DFT results

Within DFT (r2SCAN), Zr5Ni2Pt (I4/mcm, No. 140) is found to have a volume of 19 Å^3/atom.

Within DFT (r2SCAN), Hf6Ru5Rh (Immm) is found to have a formation energy from the elements of -0.9 eV per atom.

Within DFT (r2SCAN), ZnSi2P3 (Imm2, No. 44) is found to have an absorptive part of the interband relative permittivity at 0.5 eV of 2.1, an absorptive part of the interband relative permittivity at 0.75 eV of 0.81, an absorptive part of the interband relative permittivity at 1 eV of 1.4, an absorptive part of the interband relative permittivity at 1.25 eV of 0.68, an absorptive part of the interband relative permittivity at 1.5 eV of 0.46 and an absorptive part of the interband relative permittivity at 2 eV of 2.4.

Within DFT (r2SCAN), CrNiIr2 (Pmmm, No. 47) is found to have a volume of 13 Å^3/atom.

lutetium hafnate (C2/m, No. 12) was studied in DFT (r2SCAN), where its per-atom electron population of the occupied Lu(5d) states equals 1.2, its DOS-weighted average of E − E_VBM over occupied Lu 5d states equals -2.37 eV, its per-atom electron population of the occupied Lu(4f) states equals 14, its DOS-weighted average of E − E_VBM over occupied Lu 4f states equals -1.47 eV, its per-atom electron population of the occupied Hf(5d) states equals 1.8 and its DOS-weighted average of E − E_VBM over occupied Hf 5d states equals -2.59 eV.

Within DFT (r2SCAN), SrTi2Pt2 (I4/mmm, No. 139) is found to have a CIELAB lightness L* of 74, a CIELAB a* of 1, a CIE b* of 5 and a colour coordinate C* (CIELAB) of 5.

Ru5PdAl6 (Immm, No. 71) was studied in DFT (r2SCAN), where its single-crystal elastic constant C11 equals 372 GPa, its single-crystal elastic constant C12 equals 144 GPa, its single-crystal elastic constant C13 equals 123 GPa, its single-crystal elastic constant C22 equals 342 GPa, its single-crystal elastic constant C23 equals 149 GPa and its single-crystal elastic constant C33 equals 369 GPa.

Y4MgCr3O12 (P-1, No. 2) was studied in r2SCAN+U, where its single-crystal elastic constant C44 equals 124 GPa, its single-crystal elastic constant C55 equals 95.5 GPa, its single-crystal elastic constant C66 equals 109 GPa, its single-crystal elastic constant C14 equals 1.3 GPa, its single-crystal elastic constant C15 equals 4.9 GPa and its single-crystal elastic constant C16 equals 4.3 GPa.

Within DFT (r2SCAN), Na2RuO3 (C2/c, No. 15) is found to have a shortest Ru–O bond length of 2.00 Å and a shortest Na–O bond length of 2.25 Å.

CuNiPdO4 (Imma) was studied in r2SCAN+U, where its Ni NQCC (absolute value) equals 7.43 MHz and its highest Ni NQR frequency equals 3.72 MHz.

Within DFT (r2SCAN), Sr2Ir3PdGa4 (P-4m2, No. 115) is found to have an absorption cross section per unit volume of a small sphere in water from 400 to 700 nm of 18 μm²/μm³ and an absorption cross section per unit volume of a small sphere in water from 700 to 1350 nm of 5.0 μm²/μm³.

Li2BaAsP (I4mm, No. 107) was studied in DFT (r2SCAN), where its shortest As–P bond length equals 2.41 Å, its shortest Li–P bond length equals 2.63 Å and its shortest Ba–P bond length equals 3.40 Å.